optB88-vdW gives KNaCu2Te2 (space group P-3m1) an elastic constant C33 of 35.84 GPa, an elastic constant C44 of 15.65 GPa, a Poisson's ratio (Hill average) of 0.258, a longitudinal speed of sound in a polycrystal of 3.687 km/s, a transverse speed of sound in a polycrystal of 2.107 km/s and an elastic Debye temperature of 235.5 K.
HSE06 gives BaSr2Mg (space group P4mm) an elastic constant C33 of 19.06 GPa, an elastic constant C44 of 11.39 GPa, a highest zone-centre vibration of the computed cell of 158.5 cm⁻¹, a Poisson's ratio (Hill average) of 0.222, a longitudinal speed of sound in a polycrystal of 3.000 km/s and a transverse speed of sound in a polycrystal of 1.794 km/s.
PBEsol gives BaCsSb (space group P4/nmm, No. 129) an elastic constant C33 of 23.55 GPa, an elastic constant C44 of 3.08 GPa, a highest zone-centre vibration of the computed cell of 108.9 cm⁻¹, a Poisson's ratio (Hill average) of 0.323, a longitudinal speed of sound in a polycrystal of 2.131 km/s and a transverse speed of sound in a polycrystal of 1.091 km/s.
rVV10 predicts that NbHfS2Te2 (space group P3m1, No. 156) has an elastic constant C33 of 46.11 GPa, an elastic constant C44 of 11.90 GPa and a Poisson's ratio (Hill average) of 0.244.
optPBE-vdW predicts that AlPt2 (space group I4/mmm, No. 139) has an elastic constant C33 of 235.4 GPa, an elastic constant C44 of 56.82 GPa, a Poisson's ratio (Hill average) of 0.372, a longitudinal speed of sound in a polycrystal of 4.155 km/s, a transverse speed of sound in a polycrystal of 1.873 km/s and an elastic Debye temperature of 254.4 K.